crystal; symmetry; case; theory; remark; transition level above the bulk valence band (+2/+1, in the bulk) [eV]; transition level above the bulk valence band (+1/0, in the bulk) [eV]
Si; Fd-3m; S on Si's site at the 30° Shockley partial, Burgers vector 1/6⟨112⟩, line along ⟨110⟩, glide plane (111), core structure: glide set, with its core atoms paired along the line, one defect per 15.4 Å of line; r2SCAN; not checked against measurements; 0.23; 0.58